Calculated properties

When a substitutional manganese impurity at the iridium site (Mn_Ir) in L12 TaIr3 [Pm-3m, no. 221] (1-in-24 replacement) is calculated with DFT-HSE06 (remark: doubtful), the net spin moment of the cell is 3.212 μB.
We ran r2SCAN+SOC on the (10-10) surface of Pd2Ag7 [P-31m] (17.0 Å film) and found that its work function is 4.21 eV.
When a neutral Al vacancy (site 7 of 7) in Mg3Al13 [Amm2] (32-atom cell) is calculated with DFT-r2SCAN, the mean outward shift of the defect site's first shell of neighbours is -0.021 Å and the largest shift of a host atom is 0.145 Å.
We ran mBEEF on CrB-type yttrium monosilicide and found that its density of states within about 0.4 eV of the Fermi level is 0.493 states/eV per atom.